amorphous sp² network of BN, reaction B-N + HCl → B-Cl + H-N of one molecule with one B-N bond, at one 1.44 Å bond picked as typical, with the attacked B bonded to 3 N, and the leaving N to 3 B at angles of 110° and 119° to the bond, before the molecule comes by r2SCAN+rVV10 (remark: the glass is a bond-switching model) → Bader charge on B at the site of attack 2.26 e, Bader effective charge of the departing N atom -2.26 e